| Crystal | Symmetry | System | Method | Remark | ΔE_seg (site adjacent to the fault plane, nearest position, negative = segregation favored) [eV] |
|---|---|---|---|---|---|
| cubic tungsten (W) | Im-3m | magnesium on the tungsten sublattice at the γ_us configuration for (110) slip by 1/2[1-11] | RPBE on r2SCAN geometries | not checked against measurements; the reference site may not be converged | -0.444 |